Computed values

TiCoNiZn [F-43m], neutral Zn-on-Ti antisite, 32-atom cell by DFT (PBEsol) → average outward displacement of the defect's nearest neighbors -0.019 angstrom, maximum change in position of a host atom 0.021 angstrom
tetragonal Ni2RuSc5 [I4/mcm], V(Ni) (q = 0) defect, 32-atom cell by DFT (r2SCAN) → average outward displacement of the defect's nearest neighbors -0.142 angstrom, maximum change in position of a host atom 1.082 angstrom
La2Rh3Al [R-3m], neutral Rh-on-La antisite, 24-atom cell by DFT (r2SCAN) → average outward displacement of the defect's nearest neighbors -0.086 angstrom, maximum change in position of a host atom 0.494 angstrom
monoclinic Sb4S3Se3 [P2_1/m], V(Sb) (q = 0) defect (next to 3 S and 3 Se), 40-atom cell by r²SCAN+D3(BJ) → average outward displacement of the defect's nearest neighbors 0.059 angstrom, maximum change in position of a host atom 0.563 angstrom
rhombohedral BiZn2ScO6 [R3], Sc(Zn) (q = 0) defect (site 1 of 2), 40-atom cell by DFT (r2SCAN) → average outward displacement of the defect's nearest neighbors -0.038 angstrom, maximum change in position of a host atom 0.200 angstrom
orthorhombic Au2Y7Te2 [Imm2], V(Te) (q = 0) defect (8-fold site), 33-atom cell by DFT (r2SCAN) → average outward displacement of the defect's nearest neighbors -0.046 angstrom, maximum change in position of a host atom 0.076 angstrom
monoclinic Sn2AlHf5 [C2/c], V(Sn) (q = 0) defect, 32-atom cell by DFT (r2SCAN) → average outward displacement of the defect's nearest neighbors -0.134 angstrom, maximum change in position of a host atom 0.440 angstrom
monoclinic CuY2Mg2 [C2/c], Cu(Y) (q = 0) defect, 30-atom cell by DFT (r2SCAN) → average outward displacement of the defect's nearest neighbors -0.083 angstrom, maximum change in position of a host atom 0.401 angstrom
Pd2Ag7 [P-62m], neutral Ag vacancy (13-fold site), 27-atom cell by DFT (r2SCAN) → average outward displacement of the defect's nearest neighbors -0.021 angstrom, maximum change in position of a host atom 0.071 angstrom
rhombohedral Al3Ga4Sb7 [R3], Al(Sb) (q = 0) defect (next to 1 Al and 3 Ga), 28-atom cell by DFT (r2SCAN) → average outward displacement of the defect's nearest neighbors -0.120 angstrom, maximum change in position of a host atom 0.143 angstrom
trigonal La3P2S [P-3m1], V(P) (q = 0) defect, 54-atom cell by DFT (r2SCAN) → average outward displacement of the defect's nearest neighbors 0.077 angstrom, maximum change in position of a host atom 0.080 angstrom
Cs3Rb2AuBi2 [R-3m], neutral Cs vacancy (next to 6 Bi, 2 Cs and 6 Rb), 32-atom cell by DFT (r2SCAN) → average outward displacement of the defect's nearest neighbors -0.107 angstrom, maximum change in position of a host atom 0.275 angstrom
PdAgTl2Cl6 [Fm-3m], neutral Tl vacancy, 40-atom cell by DFT (r2SCAN) → average outward displacement of the defect's nearest neighbors 0.088 angstrom, maximum change in position of a host atom 0.094 angstrom
cubic GaCuRhTa [F-43m], V(Ta) (q = 0) defect, 32-atom cell by DFT (r2SCAN) → average outward displacement of the defect's nearest neighbors -0.440 angstrom, maximum change in position of a host atom 0.990 angstrom
trigonal Pb2Ag5O6 [P-31m], V(Ag) (q = 0) defect (3-fold site), 26-atom cell by DFT (r2SCAN) → average outward displacement of the defect's nearest neighbors 0.082 angstrom, maximum change in position of a host atom 0.083 angstrom
Cu2PdSn [Pmn21], neutral Pd-on-Sn antisite, 32-atom cell by DFT (r2SCAN) → average outward displacement of the defect's nearest neighbors -0.041 angstrom, maximum change in position of a host atom 0.141 angstrom